At the r²SCAN+rVV10 level, Mo(110) on AlPO4(10−12) (berlinite structure) (remark: this method failed a lab check: a work of adhesion's change between two substrates) shows an interfacial work of separation of 1.26 J/m², a work of adhesion (lesser of the work of separation and twice the metal surface energy) of 1.26 J/m² and a Young–Dupré contact angle of 129 °.
According to r2SCAN meta-GGA, Ca5Pt2Ag (space group I4/mcm) has an EFG V_zz (Pt) of -16.7 ×10²¹ V/m² and an EFG asymmetry parameter η at the Pt site of 0.01.
According to r²SCAN+rVV10, La5AgBi3 (space group P63/mcm) has an EFG V_zz (Ag) of -5.70 ×10²¹ V/m², an EFG asymmetry parameter η at the Ag site of 0.00, an EFG V_zz (Bi) of -5.28 ×10²¹ V/m², an EFG asymmetry parameter η at the Bi site of 0.88, a Bi quadrupolar coupling magnitude of 53.8 MHz and a highest pure quadrupole resonance frequency of bismuth of 8.38 MHz.
According to r2SCAN meta-GGA, the 193Ir Mössbauer effect in La2MnIr3 (space group R-3m) has an Ir quadrupole splitting of 4.55 mm/s.
At the r²SCAN + spin-orbit coupling level, La2CoPdN (space group P4/mmm) shows a MCA constant of 0.14 MJ/m³ and a MAE of 0.088 meV per magnetic atom.
According to r2SCAN meta-GGA, Hf3Ni2Ir (space group Cmmm) has an Ir quadrupolar coupling magnitude of 327 MHz and a highest pure quadrupole resonance frequency of iridium of 182 MHz.
According to HSE06 hybrid DFT, MgCoFeO4 (space group P4122) has a largest unsigned sphere-projected magnetic moment among iron sites of 3.83 μ_B and a largest unsigned sphere-projected magnetic moment among oxygen sites of 0.15 μ_B.
At the r2SCAN meta-GGA level, the 189Os Mössbauer effect in Sr2BiOsO6 (space group C2/m) shows an e²qQ for Os of -1.63 mm/s, an EFG V_zz (Os) of -2.28 ×10²¹ V/m² and an EFG asymmetry parameter η at the Os site of 0.20.
At the r2SCAN meta-GGA level, the 193Ir Mössbauer spectrum of IrGa (space group C2/m) shows an Ir quadrupole splitting of 0.51 mm/s, an EFG V_zz (Ir) of 3.28 ×10²¹ V/m² and an EFG asymmetry parameter η at the Ir site of 0.03.
According to r²SCAN with HSE06 band edges, Ru at an interstitial site in cubic Sc2O3 (space group Ia-3) (under the most favorable growth conditions for the defect) (remark: further charges may be stable) has an energy of formation for net charge +2 with the electron chemical potential at the VBM of -2.22 eV and an energy of formation for net charge +1 with the electron chemical potential at the VBM of 1.68 eV.
At the PBE0 level, the complex formed by Ba substituting for Hf and C substituting for O in monoclinic HfO2 (remark: the host may rearrange around Ba_Hf–C_O(+4); Ba_Hf–C_O(+4) may not be converged) shows a (4+/2+) defect level above the top of the valence band of 2.75 eV.
According to r²SCAN+rVV10, Ba5Ga2N4 (space group Cmce) has a Ga–N nearest-neighbor distance of 1.93 Å and a Ba–N nearest-neighbor distance of 2.71 Å.
According to r2SCAN meta-GGA, SrF3 (space group Cmcm) has a VB1–VB2 splitting in the spin channel of the VBM of 0.00 eV and an energy separation between the spin-up and spin-down valence-band maxima of 0.15 eV.
According to r²SCAN + spin-orbit coupling, gamma-MnSe has a MCA constant of 0.021 MJ/m³ and a MAE of 0.0067 meV per magnetic atom.
According to r²SCAN with HSE06 band edges, K on Ba's site in BaWO4 (space group P21/c) (site 4e at 0.5 0.56 0.85, in the growth that favours it most) has a defect formation energy at mid-gap of 0.17 eV.
According to r²SCAN with HSE06 band edges, vanadium substituting for Al in low carnegieite (NaAlSiO4) (4a (0.22, 0.55, -0.0)) has an emission FWHM at 300 K for hole capture in charge state 0 of 0.86 eV.
According to r²SCAN + spin-orbit coupling, C14H16N2O8Zn (space group P-1) has an intrinsic Seebeck coefficient at 900 K with DOS scattering of 343 uV/K.
According to r2SCAN meta-GGA, BaPd(PO4)2 (space group C2/m) (at 300 K) has a κ_L,a of 2.4 W m-1 K-1, a phonon thermal conductivity along b of 4.0 W m-1 K-1 and a c-axis phonon thermal conductivity k_ph of 2.0 W m-1 K-1.
According to r²SCAN + spin-orbit coupling, Co3Sn2 (space group R-3m) has a MCA constant of -0.40 MJ/m³ and a MAE of -0.065 meV per magnetic atom.
According to r²SCAN with HSE06 band edges, Nb substituting for Te in Na2Te2O5 (space group C2/c) (8f (0.06, 0.5, 0.18), growth conditions giving the lowest defect formation energy) has a defect formation energy at mid-gap of 2.15 eV.
According to r2SCAN meta-GGA, La12Ir6Sn (space group Im-3) has an EFG V_zz (Ir) of 29.7 ×10²¹ V/m² and an EFG asymmetry parameter η at the Ir site of 0.53.
According to r²SCAN + spin-orbit coupling, Nb2FeIn (space group P4/mmm) has a MCA constant of 0.20 MJ/m³ and a MAE of 0.083 meV per magnetic atom.
At the r2SCAN meta-GGA level, LiIrTl2H6 (space group P-3m1) shows an EFG V_zz (Ir) of -8.29 ×10²¹ V/m² and an EFG asymmetry parameter η at the Ir site of 0.00.
At the r²SCAN + spin-orbit coupling level, Ni2RuCu (space group P4/mmm) shows a m_L(Ru) with spins along the c direction of 0.013 μ_B and a m_orb(Ru) for M ∥ a of 0.001 μ_B.
According to r2SCAN meta-GGA, Ca5Zn3 (space group I4/mcm) has a percent change in lattice parameter a per 1% change in volume of 0.28 and a percentage change in lattice constant c for a volume change of 1% of 0.44.
At the r²SCAN + spin-orbit coupling level, TaVPt2 (space group Cmmm) shows a vanadium orbital moment m_orb for the [1 −0.03 0] spin direction of 0.020 μ_B and a vanadium orbital moment m_orb for the [0.07 1 0] spin direction of -0.025 μ_B.
At the r²SCAN+rVV10 with HSE06 band edges level, a tetragonal Bi2O2Te(101)/monoclinic LuTaO4(010) junction shows a barrier height for electrons going from LuTaO4 to Bi2O2Te of -1.15 eV.
According to r2SCAN meta-GGA, the 189Os Mössbauer effect in Dy2OsB6 (space group Pbam) has an e²qQ for Os of 4.05 mm/s, an EFG V_zz (Os) of 5.69 ×10²¹ V/m² and an EFG asymmetry parameter η at the Os site of 0.97.
According to r2SCAN meta-GGA, moganite-type AlPO4 (T = 600 K) has a cutoff frequency for 90% of the phonon heat transport of 327 cm⁻¹.
According to r2SCAN meta-GGA, the 193Ir Mössbauer spectrum of MnIr2Ga4 (space group R-3m) has an Ir quadrupole splitting of 0.55 mm/s, an EFG V_zz (Ir) of 3.54 ×10²¹ V/m² and an EFG asymmetry parameter η at the Ir site of 0.00.
According to r2SCAN meta-GGA, Ag2AlBSe4 (space group I-4) has a one-dimensional r.m.s. amplitude of vibration of silver atoms at 298 K of 0.168 Å, a one-dimensional r.m.s. amplitude of vibration of aluminum atoms at 298 K of 0.103 Å, a one-dimensional r.m.s. amplitude of vibration of boron atoms at 298 K of 0.101 Å and a one-dimensional r.m.s. amplitude of vibration of selenium atoms at 298 K of 0.111 Å.
According to r2SCAN meta-GGA, Ni3VTe4 (space group P-43m) has a magnetic ordering (Curie) temperature of 211 K.